First-principles data

We ran optB88-vdW on rev-vdW-DF2 geometries on an ordered monolayer of the thiol C12H10S (R-SH → RS* + ½ H2, R = biphenyl-4-yl) on Cu(100) (clean surface) (remark: not checked against measurements; without the metal adatoms that real thiolates bind; a small difference, which magnifies errors) and found that its differential reaction energy per molecule from 3.94 to 4.51 molecules/nm² (negative = favorable) is -2.5 eV and its differential reaction energy per molecule from 4.51 to 5.26 molecules/nm² (negative = favorable) is -1.1 eV. When an ordered monolayer of the carboxylic acid C11H5F17O2 (R-COOH → RCOO* + H*, R = 1H,1H,2H,2H-perfluorodecyl, H* on a surface anion) on unmodified WO3(001) in the monoclinic phase is calculated with rev-vdW-DF2 (remark: not checked against measurements; a small difference, which magnifies errors; at one density or more, protons moved, so the layer isn't quite the equation's product), the differential reaction energy per molecule from 1.84 to 3.69 molecules/nm² (negative = favorable) is -2.0 eV. We ran r2SCAN+rVV10 on rev-vdW-DF2 geometries on an ordered monolayer of the amine C18H39N (R-NH2 → RNH2*, R = octadecyl) on bare anatase TiO2(101) (remark: not checked against measurements; a small difference, which magnifies errors) and found that its differential reaction energy per molecule from 2.58 to 3.45 molecules/nm² (negative = favorable) is -2.5 eV and its differential reaction energy per molecule from 3.45 to 5.17 molecules/nm² (negative = favorable) is -2.5 eV. When an inhibitor layer of bis(dimethylamino)dimethylsilane (bound by SiMe2(NMe2)2 + H* → SiC4H12N* + C2H7N) on model ruthenium native oxide, disordered RuO2 on Ru(0001), OH density 3.8 per nm² (surface cell area 1.57 nm²) is calculated with rev-vdW-DF2//r2SCAN+rVV10 (remark: r2SCAN+rVV10 missed its lab check on layers' densities and losses; its electronic state is in doubt; one patch of a glass that a learned potential made), the ΔE per molecule added, θ = 0 → 0.6 nm⁻² is -1.20 eV, the ΔE per molecule added, θ = 0.6 → 1.3 nm⁻² is -1.12 eV, the ΔE per molecule added, θ = 1.3 → 1.9 nm⁻² is -0.79 eV and the ΔE per molecule added, θ = 1.9 → 2.5 nm⁻² is -0.04 eV.